- mullite-type Al₅O₆(BO₃): DFT (r2SCAN) mean Bader basin volume (Al) 3.4 Å³, mean Bader basin volume (B) 1.7 Å³, mean Bader basin volume (O) 15.6 Å³
- monoclinic Sc₂PtGe (space group P2₁/m, #11): DFT (r2SCAN) mean Bader basin volume (Sc) 11.2 Å³, mean Bader basin volume (Pt) 28.5 Å³, mean Bader basin volume (Ge) 25.5 Å³
- C3H6MnN4O4 (space group Pca21): r2SCAN+rVV10 mean Bader basin volume (Mn) 10.1 Å³, mean Bader basin volume (C) 6.8 Å³, mean Bader basin volume (O) 16.6 Å³, mean Bader basin volume (N) 12.5 Å³, mean Bader basin volume (H) 3.1 Å³
- Nb3MnRu4 (space group Pmmm): DFT (r2SCAN) mean Bader basin volume (Nb) 12.9 Å³, mean Bader basin volume (Mn) 11.2 Å³, mean Bader basin volume (Ru) 18.2 Å³
- monoclinic KRaBP₂O₈ (space group Cc, #9): DFT (r2SCAN) mean Bader basin volume (K) 20.5 Å³, mean Bader basin volume (Ra) 29.2 Å³, mean Bader basin volume (B) 1.1 Å³, mean Bader basin volume (P) 2.9 Å³, mean Bader basin volume (O) 16.6 Å³
- Ruddlesden–Popper Na₂La₂Ti₃O₁₀: DFT (r2SCAN) mean Bader basin volume (Na) 9.2 Å³, mean Bader basin volume (La) 17.3 Å³, mean Bader basin volume (Ti) 6.8 Å³, mean Bader basin volume (O) 13.8 Å³
- LaFeGe2 (space group P-1): DFT (r2SCAN) mean Bader basin volume (La) 22.3 Å³, mean Bader basin volume (Fe) 14.2 Å³, mean Bader basin volume (Ge) 22.2 Å³
- Ba2Ni2Zn (space group Immm): DFT (r2SCAN) mean Bader basin volume (Ba) 29.2 Å³, mean Bader basin volume (Ni) 23.5 Å³, mean Bader basin volume (Zn) 22.1 Å³
- tetragonal Nb₄Ir₅Zn (space group P4/mmm, #123): DFT (r2SCAN) mean Bader basin volume (Nb) 12.5 Å³, mean Bader basin volume (Ir) 18.8 Å³, mean Bader basin volume (Zn) 10.0 Å³
- Mg3Pd2In2 (space group R-3m): DFT (r2SCAN) mean Bader basin volume (Mg) 6.8 Å³, mean Bader basin volume (Pd) 31.1 Å³, mean Bader basin volume (In) 25.8 Å³
- tetragonal Er₅Au₂Bi (space group I4/mcm, #140): DFT (r2SCAN) mean Bader basin volume (Er) 19.5 Å³, mean Bader basin volume (Au) 33.5 Å³, mean Bader basin volume (Bi) 42.3 Å³
- orthorhombic Ti₃W (space group Cmcm, #63): DFT (r2SCAN) mean Bader basin volume (Ti) 12.9 Å³, mean Bader basin volume (W) 27.4 Å³